Computed values

r²SCAN gives Ni2RuW (I4/mmm, #139) a (ρλ)_ab of 9.783 10⁻¹⁶ Ω m² and a ρλ product along [001] of 8.750 10⁻¹⁶ Ω m². r²SCAN predicts that Ir2Rh (P-3m1, #164) has a (ρλ)_ab of 3.848 10⁻¹⁶ Ω m² and a ρλ product along [001] of 4.690 10⁻¹⁶ Ω m². r²SCAN gives InIr2Ti (P4/mmm, #123) a (ρλ)_ab of 58.34 10⁻¹⁶ Ω m² and a ρλ product along [001] of 6.040 10⁻¹⁶ Ω m². PBEsol gives IrTiCa (P4/nmm, #129) a (ρλ)_ab of 11.27 10⁻¹⁶ Ω m², a ρλ product along [001] of 35.16 10⁻¹⁶ Ω m², a Hill-averaged Poisson ratio of 0.374, a polycrystalline longitudinal sound velocity of 3.730 km s⁻¹, a polycrystalline shear wave velocity of 1.673 km s⁻¹ and a Debye temperature derived from elastic moduli of 201.9 K. r²SCAN gives Ga2PdY (R-3m, #166) a (ρλ)_ab of 11.91 10⁻¹⁶ Ω m² and a ρλ product along [001] of 34.61 10⁻¹⁶ Ω m². r²SCAN gives body-centered tetragonal In a (ρλ)_ab of 7.545 10⁻¹⁶ Ω m² and a ρλ product along [001] of 7.115 10⁻¹⁶ Ω m². PBEsol predicts that CaMg2Pt2 (I4/mmm) has a (ρλ)_ab of 21.88 10⁻¹⁶ Ω m², a ρλ product along [001] of 8.661 10⁻¹⁶ Ω m², a Hill-averaged Poisson ratio of 0.353, a polycrystalline longitudinal sound velocity of 3.818 km s⁻¹, a polycrystalline shear wave velocity of 1.819 km s⁻¹ and a Debye temperature derived from elastic moduli of 223.7 K. r²SCAN predicts that MoPt3 (P4/mmm) has a (ρλ)_ab of 5.336 10⁻¹⁶ Ω m² and a ρλ product along [001] of 11.33 10⁻¹⁶ Ω m². PBEsol predicts that Sr2CuAl (R3m) has a (ρλ)_ab of 18.22 10⁻¹⁶ Ω m², a ρλ product along [001] of 21.05 10⁻¹⁶ Ω m², a Hill-averaged Poisson ratio of 0.364, a polycrystalline longitudinal sound velocity of 2.919 km s⁻¹, a polycrystalline shear wave velocity of 1.352 km s⁻¹ and a Debye temperature derived from elastic moduli of 141.6 K. r²SCAN predicts that PtGa (P63/mmc) (on the lattice of PtSn) has a (ρλ)_ab of 11.60 10⁻¹⁶ Ω m² and a ρλ product along [001] of 19.39 10⁻¹⁶ Ω m². r²SCAN gives AlCuMo2 (I4/mmm, #139) a (ρλ)_ab of 7.560 10⁻¹⁶ Ω m² and a ρλ product along [001] of 14.56 10⁻¹⁶ Ω m². PBEsol predicts that CuIrW (P4/nmm, #129) has a (ρλ)_ab of 6.142 10⁻¹⁶ Ω m², a ρλ product along [001] of 15.96 10⁻¹⁶ Ω m², a Hill-averaged Poisson ratio of 0.322, a polycrystalline longitudinal sound velocity of 4.804 km s⁻¹, a polycrystalline shear wave velocity of 2.464 km s⁻¹ and a Debye temperature derived from elastic moduli of 342.8 K.